## C1 N2 O2 Y2 (P6₃/mmc, hexagonal)
r2SCAN meta-GGA results
shear modulus μ: 27.9 GPa
Young's modulus (Y): 78.1 GPa
ν: 0.40
calculated density: 4.26 g/cc
bulk modulus B: 129 GPa
Ranganathan–Ostoja-Starzewski anisotropy index: 5.7

## MgFeRh14 (P4/mmm)
r2SCAN meta-GGA results
shear modulus μ: 134 GPa
Young's modulus (Y): 340 GPa
ν: 0.27
calculated density: 11.5 g/cc
bulk modulus B: 248 GPa
Ranganathan–Ostoja-Starzewski anisotropy index: 0.37

## Ge1 Pd1 Sn2 Sr1 (I4mm, tetragonal)
r2SCAN meta-GGA results
shear modulus μ: 27.3 GPa
Young's modulus (Y): 72.3 GPa
ν: 0.32
calculated density: 6.90 g/cc
bulk modulus B: 68.3 GPa
Ranganathan–Ostoja-Starzewski anisotropy index: 0.07

## Ca4 Si1 Zn3 (Pmm2, orthorhombic)
r2SCAN meta-GGA results
shear modulus μ: 23.5 GPa
Young's modulus (Y): 58.7 GPa
ν: 0.25
calculated density: 3.10 g/cc
bulk modulus B: 38.7 GPa
Ranganathan–Ostoja-Starzewski anisotropy index: 0.27